| compound | symmetry | theory | reflectance trough wavelength [nm] | reflectivity at the dip [%] |
|---|---|---|---|---|
| InMoS2 | P63/mmc | r2SCAN+rVV10 | 690 | 27 |